When B at a vacancy trap site in Co (space group P6_3/mmc, No. 194) (ferromagnetic, B next to 12 Co, including the vacancy's formation, B taken from α-rhombohedral B) is calculated with RPBE (remark: not checked against measurements), the energy of solution ΔE_sol (ZPE not included) is 0.99 eV.

We ran rev-vdW-DF2 on the CH3NCH* fragmentation step giving CH3N* + CH* on an W(110) slab and found that its transition-state C–N bond length for the bond being broken is 2.00 Å, its imaginary frequency of the transition state (magnitude, rigid slab) is 444 cm^-1, its total net Bader charge of the adsorbed species in the TS geometry is -1.39 e and its E_ZPE(TS) − E_ZPE(IS) is -0.07 eV.

We ran PBEsol at r2SCAN's lattice on the As-C pair (As_Si–C_Si) in 4H-SiC (4H polytype, charge +1, C1 symmetry, local vibrational mode: the 3rd highest of 6 found about its light atoms, mostly of atoms other than the defect's C, in a phonon gap) (remark: its lab check passed, but had no case like this; the defect has a further local mode, which wasn't calculated) and found that its harmonic vibrational frequency is 695 cm^-1.

When splitting of SiF3–CH3 (a cluster mimicking low-k organosilica) at the Si–C bond by HF2⁻ under aqueous conditions (1 M etchant, 6 more waters treated explicitly, associative channel) is calculated with ωB97M-V/SMD//B3LYP-D4 (remark: this method missed its lab check), the electronic energy of the reactant complex relative to the isolated reactants is -12.4 kJ/mol, the relative electronic energy of the first intermediate (adduct, separated reactants = 0) is -48.1 kJ/mol, the electronic energy of the second transition state relative to the separated reactants (Si-F forms and H transfer) is -20.1 kJ/mol, the ΔE_elec of INT2 (adduct) vs. separated reactants is -41.2 kJ/mol, the Eel(TS3, Si–C breaking and H transfer) − Eel(separated reactants) is 61.8 kJ/mol and the electronic energy of the exit-channel complex relative to the separated-reactant asymptote is -126.3 kJ/mol.

When the gas-phase dissociative ionization e⁻ + AlCl(OEt) → AlCl + OEt⁺ (rearranged) + 2 e⁻ is calculated with ωB97M-V//ωB97X-D3(BJ) (remark: not checked against measurements), the thermochemical onset at 0 K is 8.84 eV.

We ran r2SCAN on a Li-for-Si substitution (Li_Si) in α-Si3N4 (Wyckoff 6c, CN = 4 (N), d_avg = 1.74 Å) (remark: this charge state isn't settled) and found that its local magnetic moment on the Li atom in charge state +2, within its PAW sphere is -0.01 Bohr magnetons and its local magnetic moment on the Li atom in charge state 0, within its PAW sphere is 0.00 Bohr magnetons.

When the gas-phase dissociative ionization e⁻ + GeBr2I2 → GeBrI2⁺ + Br + 2 e⁻ is calculated with CCSD(T)//ωB97X-D3(BJ) (remark: not checked against measurements), the thermochemical onset at 0 K is 10.66 eV.

We ran r2SCAN+rVV10 on the reaction BCl3(g) → BCl2* + Cl* (dissociative adsorption) at two neighbouring top atoms (bare Si and bare Si) on Si(111) with H termination away from the reaction site (A = 1.15 nm² per surface cell) and found that its interatomic distance of the newly created B-Si bond in the reaction product is 2.02 Å and its interatomic distance of the newly created Cl-Si bond in the reaction product is 2.09 Å.